Simulation summary

Formula & Case & Functional & Remark & log10 of the ratio of the uptake rate on Co(0001) to that on SiOCH at 250 °C & log10 of the ratio of the uptake rate on Co(0001) to that on SiOCH at 350 °C \\
\hline
bare Co(0001) vs. methylated a-SiO$_2$ as a SiOCH model (2.8 nm⁻² Si-CH$_3$, 1.4 nm⁻² OH) & initial uptake of bis(ethylcyclopentadienyl)ruthenium after the inhibitor butanal (100 Pa; a full layer wherever it stays), partial pressure of the precursor: 10 Pa & transition-state theory on r2SCAN+rVV10 (no better than guessing on published processes) & this method missed its lab check on sticking probabilities; first steps on ideal surfaces, not a film's selectivity; one patch of a glass that a learned potential made; the slab may have a lower form; this approach missed its lab check on selectivity; uptake on Co(0001) is rough; uptake on SiOCH may be too high & -23.3 & -20.4 \\